{"formula": "BaLi2GeO4(100) surface", "sg": "I-42m", "case": "5.4 Å film", "xc": "DFT-HSE06", "electron affinity χ [eV]": 2.17}